First-principles data

With vdW-DF2, we obtain for CsBiS2 (R3m, #160) a conduction-band effective mass of 0.24 m₀.

Calculations on PtNb2S4Se2 (C2/m, #12) with rVV10 yield a lowest q = 0 optical phonon frequency ν_opt (minus sign if imaginary) of 61.38 1/cm.

With PET-OMat-S (machine-learned potential), we obtain for Na6S2Se (I4/mmm, #139) an arithmetic mean of the Voigt and Reuss shear moduli of 14.57 GPa, an E_VRH of 36.37 GPa, an elastic stiffness constant C11 of 43.04 GPa, an elastic stiffness constant C12 of 14.43 GPa, an elastic stiffness constant C13 of 13.83 GPa and an elastic stiffness constant C33 of 46.17 GPa.

Calculations on CdHg5S4Te2 (P3m1) (+1% uniaxial strain along [11-20]) with r2SCAN (remark: without LO-TO splitting) yield an ω_max(Γ) of 272 1/cm.

With r2SCAN, we obtain for CsLaSSe (R3m, #160) a lattice constant a of 4.409 Å, a length of lattice vector c of 24.70 Å, a mass per unit volume of 4.587 g/cm^3 and an average distance from each atom to its closest neighbor of 3.126 Å.

With HSE06, we obtain for Cs2Na2SeIBr (I4mm, #107) a computed VBM–CBM gap of 3.2 eV.

Calculations on Ni5Al3 (Cmmm, #65) ((010)-plane biaxial strain: +3%) with EAM (force field) yield a lowest q = 0 optical phonon frequency ν_opt (minus sign if imaginary) of 104.1 1/cm.

Calculations on ZrWFe2 (P4/mmm, #123) with r2SCAN yield a D(E) averaged from about 0.2 eV below to about 0.2 eV above EF of 0.798 states/eV per atom, a Fermi velocity averaged over the Fermi surface of 3.015 10⁵ m/s, a spin polarization ratio near the Fermi energy of 23.06 % and a largest atomic spin magnetic moment of 1.807 Bohr magnetons.

With rVV10, we obtain for Bi4Sb2S3 (P-3m1) (+1.5% biaxial strain in the (0001) plane) (remark: without LO-TO splitting) an ω_max(Γ) of 199 1/cm.

Calculations on NiAgCu3 (Imm2) with r2SCAN yield a lattice constant a of 2.706 Å, a b lattice parameter of 3.291 Å, a length of lattice vector c of 13.94 Å, a mass per unit volume of 9.557 g/cm^3, an average distance from each atom to its closest neighbor of 2.505 Å and a minimum first-shell distance around Ag of 2.662 Å.

With r2SCAN, we obtain for Ge5SSeTe3 (Cm) (-1% biaxial strain in the (001) plane) an E_strained − E_unstrained of 0.877 meV/atom and an average in-plane stress (tensile positive) of -0.560 GPa.

Calculations on KGaSe2 (I4/mcm, #140) with PET-MAD-S 1.6 (machine-learned potential) yield an arithmetic mean of the Voigt and Reuss shear moduli of 18.28 GPa, an E_VRH of 44.59 GPa, an elastic stiffness constant C11 of 46.87 GPa, an elastic stiffness constant C12 of 14.86 GPa, an elastic stiffness constant C13 of 8.00 GPa and an elastic stiffness constant C33 of 88.85 GPa.